Simulation summary

| formula | symmetry | method | splitting of the top two valence bands [eV] |
|---|---|---|---|
| orthorhombic Li7(NH)3(NH2) | Pna21 | r2SCAN | 0.00 |
| Bi2Ga4O9 | Pbam | r2SCAN | 0.00 |
| orthorhombic ScNbIr2Bi2 | Pmn21 | r2SCAN | 0.27 |
| monoclinic LiBa4W2N7 | P2/c | r2SCAN | 0.00 |
| monoclinic KNa5Br6 | C2/m | r²SCAN+rVV10 | 0.00 |
| rhombohedral Fr6PoO6 | R-3 | r²SCAN+rVV10 | 0.00 |
| monoclinic KTl3In2I6 | C2/m | r²SCAN+rVV10 | 0.25 |
| orthorhombic YCuS2 | Pnma | r2SCAN | 0.00 |
| monoclinic Na2BiIO6 | P21/c | r2SCAN | 0.00 |
| K5LiBr6 | C2/m | r²SCAN+rVV10 | 0.00 |
| CsBaAs | Pnma | r²SCAN+rVV10 | 0.00 |
| triclinic Sb8Se9S3 | P-1 | r²SCAN+rVV10 | 0.00 |
| hexagonal Ba3ZnTiWO9 | P63mc | r2SCAN | 0.00 |
| monoclinic Sr3UN4 | P2/c | r2SCAN | 0.00 |
| monoclinic Rb2KTl3Br6 | C2/m | r²SCAN+rVV10 | 0.00 |
| C8H15N3O3S | P-1 | r²SCAN+rVV10 | 0.00 |